DFT results

Task: estimate the DFT-PBE result for Ba2FeNiO6 (barium iron nickel oxide) in P4/mmm.
Answer: calculated band gap 0.00 eV

Q: What does DFT-PBEsol give for Na3NbO8 (sodium niobium oxide) in I-42m?
A: The enthalpy of formation is -1.42 eV per atom.

Task: estimate the DFT-PBEsol result for ZrPCl in P-4m2 (at 2 GPa).
Answer: average volume per atom 20.4 A^3/atom

Q: What does LAK give for In3PAs2 in I-4m2?
A: The enthalpy of formation is -0.46 eV per atom.

Task: estimate the DFT-PBE result for PbSrHf2O6 (lead strontium hafnium oxide) in Amm2.
Answer: calculated lowest direct bandgap 3.872 eV

Task: estimate the DFT (r2SCAN) result for Na2Ti8CrO19 (sodium titanium chromium oxide) in C2/m.
Answer: largest single-site spin moment (m_max) 2.210 μB

Task: estimate the AM05 result for WMoSi2C4 in P3m1 (P3m1-type order, 20% pairs of dissimilar atoms).
Answer: mean density of states in a window of roughly ±0.4 eV centred on EF 0.378 states/eV per atom

Q: What does MACE-MPA-0 (machine-learned potential) give for TiSiO4 in P63mc?
A: The lowest optical-branch frequency at the BZ center (negative for an imaginary mode) is -65.37 cm^-1.

Q: What does AM05 give for ScIn2AlO6 (scandium indium aluminum oxide) in R3 (keeping the ScGa2AlO6 lattice)?
A: The calculated band gap is 3.50 eV.

Task: estimate the DFT (LDA) result for HfNbIr2O8 (hafnium niobium iridium oxide) in C2/m.
Answer: mean density of states in a window of roughly ±0.4 eV centred on EF 0.318 states/eV per atom

Q: What does LAK give for Ba3NbTi2O9 (barium niobium titanium oxide) in P4/mmm (remark: doubtful)?
A: The mean density of states in a window of roughly ±0.4 eV centred on EF is 0.193 states/eV per atom.

Task: estimate the DFT (r2SCAN) result for Sr3HfTi2O9 (strontium hafnium titanium oxide) in P4/mmm ((110)-plane biaxial strain: -0.8%).
Answer: lattice parameter along the a axis 3.989 angstrom, cell length c 11.80 angstrom, ρ_calc 6.027 g/cc, mean NN distance 2.120 angstrom, shortest bond length from Ti to its first coordination sphere 1.909 angstrom and longest Ti–neighbour distance in the first coordination sphere 1.994 angstrom

Q: What does PBE+D3(BJ) give for Mo4SSe6Te in Pm?
A: The average volume per atom is 20.0 A^3/atom.

Task: estimate the DFT-PBE result for beta-Ti (remark: doubtful: the cell is unstable against strain in DFT).
Answer: C11 90.22 GPa, C12 115.9 GPa and C44 39.86 GPa

Task: estimate the DFT-PBEsol result for Li2Ni3SbO8 in R-3m.
Answer: average volume per atom 10.1 A^3/atom

Task: estimate the PET-OMat-S (machine-learned potential) result for HfVAsP in Imm2.
Answer: enthalpy of formation -0.72 eV per atom

Task: estimate the revPBE result for the Mn-Mo-Ga compound MnMoGa2 in P21/m.
Answer: total magnetic moment per atom 0.62 μ_B/atom

Q: What does DFT-PBE give for CaLaAlO4 (calcium lanthanum aluminum oxide) in I4mm ((110)-plane biaxial strain: +1%)?
A: The lattice strain perpendicular to the (110) planes is -0.664 %.

Q: What does PBE+D3(BJ) give for Fe4STe3 in I4mm (at 3 GPa)?
A: The volumetric change is -4.935 %.

Q: What does vdW-DF-C09 give for CuBiO2 (copper bismuth oxide) in Immm ((010) plane strained biaxially by -2.25%, remaining dimensions unchanged) (remark: doubtful)?
A: The hole effective mass (harmonic mean over directions) is 1.319 m₀.

Q: What does DFT-PBEsol give for the Ti-Nb-Al compound TiNbAl2 in Fm-3m (keeping the TiNbRu2 lattice)?
A: The mean density of states in a window of roughly ±0.2 eV centred on EF is 0.881 states/eV per atom, the mean carrier speed at the Fermi energy is 3.645 10⁵ m/s, the Drude plasma energy ħω_p averaged over directions is 4.941 eV and the (ρλ)_avg over directions is 8.853 10⁻¹⁶ Ω m².

Q: What does r2SCAN+D3(BJ) give for VZrTi2N4 in C2/m (remark: doubtful: it includes the strain energy of another functional's geometry)?
A: The enthalpy of formation is -1.82 eV per atom.

Q: What does DFT-PBEsol give for the Ti-Fe-Pb compound TiFePb in P-62m (at 2 GPa)?
A: The calculated band gap is 0.00 eV.

Task: estimate the PBE+D3(BJ) result for NbWS3Se in P3m1.
Answer: B0 59 GPa